Simulation summary

## clean GaAs(111)A-2×2, reaction In(CH3)3(g) → In(CH3)2* + CH3* (dissociative adsorption; In(CH3)2 goes to the As atom and CH3 to the Ga atom) at two bonded surface atoms (bare Ga and bare As), 1.66 nm² cell
ωB97M-V//r2SCAN+rVV10 results
remark: not checked against measurements
ΔE_ads before reaction (negative if bound): -0.85 eV
overall reaction energy, from the separated reactants to the product: -1.63 eV

## the aqueous cleavage of the Si-O bond of SiF3-OGe(OH)3 (a cluster model of SiGe's oxide) by water, 3 further explicit waters, in pure water, associative path
ωB97M-V/SMD//B3LYP-D4 results
remark: this method missed its lab check
reactant-complex free energy at 25 °C, referenced to the free reactants: 8.8 kJ/mol
Gibbs energy of activation Δ‡G for TS1 measured from the isolated reactants (formation of the Si-O bond, 25 °C): 20.5 kJ/mol
free-energy difference at 25 °C (first intermediate, an adduct, minus separated reactants): 10.0 kJ/mol
G(TS2) − G(separated reactants) for H transfer at 25 °C: 18.2 kJ/mol
G(INT2, adduct) − G(separated reactants) at 25 °C: 3.7 kJ/mol
ΔG‡ for H transfer via TS3 measured from the separated reactants at 25 °C: 19.1 kJ/mol

## amorphous HfO2 with 6.7 OH/nm², reaction Hf(NMe2)4 → HfC8H24N4(H)* (in which the surface's O-H bond parts, with what it took from the surface in brackets; Hf(NMe2)4 = tetrakis(dimethylamido)hafnium) at a full inhibitor layer of benzenethiol (bound by PhSH + OH* → C6H5S* + H2O; 4.2 per nm²), 1.19 nm² cell
HSE06-D3(BJ)//r2SCAN+rVV10 results
remark: not checked against measurements; a product has no bond to the surface, and might desorb; one patch of a glass that a learned potential made; other bonds change too
reaction energy to the adsorbed products, relative to the separated reactants: -0.11 eV

## a free-standing (100) film of 6 cation layers cut from cubic (fluorite, Fm-3m) CeO2, with 1 NH3 taken up on each face per 29 Å² cell
one-shot HSE06 on r2SCAN+rVV10 orbitals and geometries results
remark: this method missed its lab check; sensitive to the arrangement of H; the k-mesh can miss a band edge
ionization energy from the bulk VBM averaged over both surfaces: 6.94 eV

## gas-phase reaction AlH(CH3)I → AlHI + CH3
a collision-limit estimate on ωB97M-V//PBE0-D3(BJ) with Lindemann falloff results
remark: not checked against measurements
log10 of the upper-bound first-order rate constant (s⁻¹) at 300 °C under 100 Pa of N2: -14.7

## unsupported (111) nanosheet comprising 5 cationic layers of orthorhombic Pca21-Hf0.5Zr0.5O2, polar axis c, Hf and Zr in alternate planes, with 1 NH3 taken up on each face per 45 Å² cell
r2SCAN+rVV10 results
remark: not checked against measurements
average length of the bond from NH3 to its 1 coordinating metal ion at the negative polar termination: 2.33 angstrom
⟨q_Bader⟩ for NH3 coordinated by 1 cation on the negative polar face: 0.08 e
average M–O_2c bond length on the negative polar face: 2.01 angstrom
mean Bader charge q_B of oxygen with 2 cation neighbours at the negatively polarised face: -1.28 e
average M–O_3c bond length on the negative polar face: 2.14 angstrom
mean Bader charge q_B of oxygen with 3 cation neighbours at the negatively polarised face: -1.33 e

## amorphous InGaZnO4 with 6.9 OH per nm², reaction O-[C3H9Si]* + Ru(EtCp)2 → O-Ru(EtCp)* + [C3H9Si]EtCp (Ru(EtCp)2 = bis(ethylcyclopentadienyl)ruthenium) at a full inhibitor layer of (dimethylamino)trimethylsilane (bound by SiMe3(NMe2) + H* → SiC3H9* + C2H7N; 3.4 per nm²), less one molecule per cell,, 1.16 nm² cell, gas at 10 Pa
transition-state theory on HSE06-D3(BJ)//r2SCAN+rVV10 results
remark: not checked against measurements; from a constrained structure, not a true saddle; one patch of a glass that a learned potential made; the slab has a lower form; with estimated vibrations
log10(k/s⁻¹) from the adsorbed state at 250 °C: -47.8

## amorphous indium gallium oxide with an atomic In:Ga ratio of 1:2, In atom (neighbours O at 2.10, 2.14, 2.16, 2.18, 2.19 and 2.27 Å; nearest metal Ga at 3.10 Å; 3.06 Å from the defect) at interstitial H (charge +1; as a hydroxyl; nearest metals Ga at 2.4 Å, Ga at 2.5 Å, In at 2.6 Å, In at 2.9 Å and In at 3.1 Å)
r²SCAN results
remark: such values missed their lab check, which had only other elements; a learned potential made the glass; the sign means little, as η is near 1
C_Q(¹¹⁵In): -145 MHz
asymmetry parameter η of the electric field gradient tensor: 0.97